{"formula": "second transition state in the aqueous cleavage of the B-O bond of B(OH)2-OSi(OH)3 (a cluster model of borosilicate glass) by acid hydrolysis with H3O⁺", "case": "6 further explicit waters, etchant at 1 mol/L, associative path; at this point: 2 H transfers", "xc": "ωB97M-V/SMD//B3LYP-D4", "B-O Wiberg bond order (bond to the leaving group)": 0.64, "intrinsic atomic orbital (IAO) charge on the B center [e]": 0.90, "leaving-oxygen IAO charge [e]": -0.80}